| crystal | system | theory | remark | log10 of the net turnover frequency in s⁻¹ at 150 °C, neglecting competing reactions | log10 of the net turnover frequency in s⁻¹ at 250 °C, neglecting competing reactions | log10 of the net turnover frequency in s⁻¹ at 350 °C, neglecting competing reactions |
|---|---|---|---|---|---|---|
| a-SiO2 (4.1 OH/nm²) | reaction O-H* + Ru(dmbd)(CO)3 → O-Ru(CO)3(dmbd·H)* (Ru(dmbd)(CO)3 = tricarbonyl(2,3-dimethylbutadiene)ruthenium) at a full inhibitor layer of (dimethylamino)trimethylsilane (bound by SiMe3(NMe2) + H* → SiC3H9* + C2H7N; 2.8 per nm²), 1.45 nm² periodic slab, gas held at 10 Pa | transition-state theory on rev-vdW-DF2//r2SCAN+rVV10 | not checked against measurements; a higher saddle may lie on the way; one patch of a glass that a learned potential made; the slab has a lower form; with estimated vibrations | -43.2 | -35.7 | -30.6 |